Simulation summary

[MACE-MPA-0 (machine-learned potential)] Ti3Co4Ge4 in #71: enthalpy of formation = -0.50 eV atom⁻¹